Calculated properties

With PBE, we obtain for the (0001) surface of 4H-Ge (space group P63/mmc) (6.7 Å film, hydrogen-capped) a valence band maximum below the vacuum level of 4.67 eV.